Task: estimate the r2SCAN with HSE06 band edges result for Ti on Zr's site in ZrO2 [Pca21].
Answer: zero phonon line (hole capture at charge -1) 4.01 eV, relaxation energy (hole capture at charge -1) 0.90 eV, mean phonon energy (hole capture at charge -1) 72 meV, lower bound on the Huang Rhys factor (hole capture at charge -1) 12.4, classical barrier to nonradiative capture (hole capture at charge -1) 2.71 eV and emission peak if radiative (hole capture at charge -1) 3.12 eV

Q: What does HSE give for Ba2Cu2O3 (001) [C2/m, monoclinic] (O termination above Ba, from the bulk band edges) (remark: The ionisation energy lies outside the usual range, so it may be wrong)?
A: The ionization energy is 1.93 eV.

Q: What does HSE give for the Cu_Sr defect in cubic STO (remark: The perfect crystal gains by a distortion that a defect or a carrier set off in another calculation, so it is probably unstable at 0 K, and these numbers are for the undistorted form)?
A: The transition level above valence band (+1/0) is 0.95 eV, the transition level below conduction band (+1/0) is 2.39 eV, the transition level above valence band (0/-1) is 2.48 eV and the transition level below conduction band (0/-1) is 0.85 eV.

Task: estimate the r²SCAN result for a dilute Sb solute in theta-tantalum mononitride (remark: it replaces Ta; with a chemical potential of -1.59 eV for the replaced atom).
Answer: heat of solution from its element 4.52 eV

Task: estimate the r²SCAN result for Ta5Mn (001) [P4/mmm, tetragonal] (half a layer of Mn termination above Ta).
Answer: work function 4.01 eV

Task: estimate the HSE result for the v_O defect in potassium hexahydroxoplumbate(IV) [R-3, rhombohedral] (remark: further charges may be stable).
Answer: transition level above valence band (+2/+1) 2.34 eV, transition level below conduction band (+2/+1) 1.45 eV, transition level above valence band (+1/0) 3.42 eV and transition level below conduction band (+1/0) 0.38 eV

Q: What does r²SCAN give for the (01-11) surface of Mg3Nb6O11 [P-3m1] (ending in Nb4O5 over Mg, from the bulk band edges)?
A: The ionization energy is 3.57 eV.

Q: What does r²SCAN give for Ti2MoC2 (101) [C2/m, monoclinic] (Ti2MoC2 termination above Ti2MoC2)?
A: The surface energy is 2.19 J/m2.

Task: estimate the r2SCAN+U result for SrMo2O2(P2O7)2 (001) [P2_1/c, monoclinic] (O termination above O, P and O).
Answer: moment within spheres of topmost atoms (Mo) 0.41 μB

Task: estimate the HSE result for copper tantalum telluride (110) [P-43m, cubic] (half a layer of Cu2Te2 termination above CuTaTe2, from the bulk band edges).
Answer: ionization energy 4.85 eV

Q: What does r2SCAN with HSE06 band edges give for interstitial O in BeSeO3·H2O [P212121] (in the growth that favours it most) (remark: further charges may be stable)?
A: The formation energy with Fermi level in mid gap is 1.52 eV.

Task: estimate the DD-RSH-CAM result for the Li_Sr defect in Sr2InTaO6 [C2/m, monoclinic].
Answer: transition level above valence band (0/-1) 1.93 eV and transition level below conduction band (0/-1) 5.18 eV

Task: estimate the r2SCAN with HSE06 band edges result for K on Ba's site in BaSi4O9 [P321] (in the growth that favours it most) (remark: further charges may be stable).
Answer: formation energy with Fermi level at valence band top (charge 0) 1.49 eV and formation energy with Fermi level at valence band top (charge -1) 2.93 eV

Q: What does r2SCAN+U give for the (01-12) surface of Cr2O3 [R-3c] (ending in O over Cr)?
A: The surface energy is 1.65 J/m2.

Q: What does r²SCAN give for a random alloy of Ta0.5Cr0.5 [Im-3m, cubic]?
A: The mixing energy is 180.8 meV/atom, the interaction parameter is 0.723 eV per shared site, the density is 12.47 g/cm³ and the volume above Vegard's law is 0.8 %.

Task: estimate the r²SCAN result for Zr5AgSb3 (10-11) [P6_3/mcm, hexagonal] (Ag termination above Zr and, on the other side, Zr termination above Sb).
Answer: mean surface energy 1.42 J/m² and mean tensile surface stress averaged over directions 2.3 N/m

Q: What does r2SCAN+U give for α-iron(II) sulfate (001) [Cmcm, orthorhombic] (half a layer of Fe termination above O)?
A: The surface energy is 0.74 J/m2.

Task: estimate the r2SCAN+rVV10 with HSE06 band edges result for the Ta_Ti defect in Ba2TiS4 [P2_1/m, monoclinic] (remark: further charges may be stable).
Answer: zero phonon line (hole capture at charge 0) 2.69 eV, relaxation energy (hole capture at charge 0) 0.44 eV, mean phonon energy (hole capture at charge 0) 31 meV, lower bound on the Huang Rhys factor (hole capture at charge 0) 14.2, classical barrier to nonradiative capture (hole capture at charge 0) 2.85 eV and emission peak if radiative (hole capture at charge 0) 2.25 eV

Q: What does r2SCAN+rVV10 give for the neutral v_Cl defect in Rb4CdCl6 [R-3c, rhombohedral] (under chlorine-rich conditions)?
A: The formation energy is 4.12 eV.

Q: What does r2SCAN with HSE06 band edges give for the v_Zn defect in zinc(II) oxide [P6_3mc, hexagonal] (Wyck. 2b, frac. coords. 1/3 2/3 0.83) (remark: further charges may be stable)?
A: The emission width at 300 K (hole capture at charge -2) is 0.32 eV.

Task: estimate the HSE result for the v_Bi defect in BiGaTe [Cm, monoclinic] (site 2a: 0 0 0).
Answer: transition level above valence band (+1/0) 0.18 eV, transition level below conduction band (+1/0) 1.32 eV, transition level above valence band (0/-1) 0.95 eV and transition level below conduction band (0/-1) 0.54 eV

Q: What does r2SCAN with HSE06 band edges give for the S_F defect in strontium magnesium fluoride [Cmc2_1, orthorhombic] (site 4a: 0 0.08 0.57) (remark: further charges may be stable)?
A: The zero phonon line (electron capture at charge 0) is 4.63 eV, the relaxation energy (electron capture at charge 0) is 1.72 eV, the mean phonon energy (electron capture at charge 0) is 41 meV, the lower bound on the Huang Rhys factor (electron capture at charge 0) is 41.8, the classical barrier to nonradiative capture (electron capture at charge 0) is 1.23 eV and the emission peak if radiative (electron capture at charge 0) is 2.91 eV.

Q: What does r2SCAN+rVV10 with HSE06 band edges give for the Cr_In defect in InAsS4 [I-4, tetragonal] (remark: further charges may be stable)?
A: The emission width at 300 K (hole capture at charge -1) is 0.40 eV.

Task: estimate the r2SCAN+rVV10 result for Tl2UO2F4 [C2/m, monoclinic].
Answer: formation energy -2.82 eV/atom